First-principles data

Q: What does RPBE give for a (10-11)-oriented surface of Fe3ZnC (R-3m)?
A: The RPBE-calculated nitrogen adsorption energy ΔE_N* is -0.48 eV.

Task: estimate the RPBE result for the (20-1) surface of Ba2Cu5Si4 (C2/m).
Answer: RPBE-calculated nitrogen adsorption energy ΔE_N* -0.06 eV

Task: estimate the RPBE result for the (001) surface of Cs3Bi4 (Immm) (remark: relaxed again to a b axis 7% longer than its try's).
Answer: RPBE-calculated nitrogen adsorption energy ΔE_N* 2.25 eV

Q: What does RPBE give for a (0001)-oriented surface of ordered EuIn1.5Al0.5 (P3m1)?
A: The RPBE-calculated nitrogen adsorption energy ΔE_N* is -0.31 eV.

Q: What does RPBE give for the (131) surface of FeCo5 (Cmmm)?
A: The RPBE-calculated nitrogen adsorption energy ΔE_N* is -0.34 eV.

Q: What does RPBE give for the (101) surface of Cr3NiP4 (Pm)?
A: The RPBE-calculated nitrogen adsorption energy ΔE_N* is -0.14 eV.

Q: What does RPBE give for the (110) surface of ZrMoMn (Cmcm)?
A: The RPBE-calculated nitrogen adsorption energy ΔE_N* is -2.15 eV.

Q: What does RPBE give for a (01-18)-oriented surface of Ti4C3N (R-3m)?
A: The RPBE-calculated nitrogen adsorption energy ΔE_N* is 0.12 eV.

Q: What does RPBE give for a (11-20)-oriented surface of Fe2Ga3 (P-3m1)?
A: The RPBE-calculated nitrogen adsorption energy ΔE_N* is 0.18 eV.

Task: estimate the RPBE result for a (210)-oriented surface of MoRhP (Pnma).
Answer: RPBE-calculated nitrogen adsorption energy ΔE_N* -0.12 eV

Task: estimate the RPBE result for the (100) surface of Y4AlSe3 (Pm-3m) (slab: large).
Answer: RPBE-calculated nitrogen adsorption energy ΔE_N* -0.46 eV, NH2 adsorption energy (RPBE) -0.58 eV and DFT-RPBE adsorption energy of atomic nitrogen minus that of NH2 0.13 eV

Q: What does RPBE give for a (0001)-oriented surface of Sc3Fe7B2 (R-3m)?
A: The RPBE-calculated nitrogen adsorption energy ΔE_N* is -1.36 eV.

Q: What does RPBE give for a (221)-oriented surface of Sc3In5 (Cmmm)?
A: The RPBE-calculated nitrogen adsorption energy ΔE_N* is -1.56 eV.

Task: estimate the RPBE result for a (001)-oriented surface of DyMn2Si2 (I4/mmm).
Answer: RPBE-calculated nitrogen adsorption energy ΔE_N* -1.11 eV

Task: estimate the RPBE result for the (0001) surface of Sm2Co2Cl (R-3m).
Answer: RPBE-calculated nitrogen adsorption energy ΔE_N* -1.21 eV

Q: What does RPBE give for a (100)-oriented surface of NbFeAl (Amm2)?
A: The RPBE-calculated nitrogen adsorption energy ΔE_N* is -1.13 eV.

Q: What does RPBE give for the (210) surface of MnFeGa (Pnma)?
A: The RPBE-calculated nitrogen adsorption energy ΔE_N* is -0.75 eV.

Q: What does RPBE give for ordered In0.5Al0.5Bi (I-42d)?
A: The RPBE-calculated nitrogen adsorption energy ΔE_N* is 0.83 eV.

Task: estimate the RPBE result for a (001)-oriented surface of Fe7Al (I4/mmm).
Answer: RPBE-calculated nitrogen adsorption energy ΔE_N* -1.03 eV

Q: What does RPBE give for a (10-10)-oriented surface of BaPt5 (P6/mmm)?
A: The RPBE-calculated nitrogen adsorption energy ΔE_N* is 0.84 eV.

Task: estimate the RPBE result for a (001)-oriented surface of Hf2SiAs3 (P-4m2).
Answer: RPBE-calculated nitrogen adsorption energy ΔE_N* 0.67 eV

Task: estimate the RPBE result for the (001) surface of ThMgPb (I4/mmm).
Answer: RPBE-calculated nitrogen adsorption energy ΔE_N* -1.27 eV

Task: estimate the RPBE result for a (110)-oriented surface of Zr4FeCo (I422).
Answer: RPBE-calculated nitrogen adsorption energy ΔE_N* -2.05 eV

Q: What does RPBE give for a (110)-oriented surface of C11b MoSi2?
A: The RPBE-calculated nitrogen adsorption energy ΔE_N* is -0.82 eV.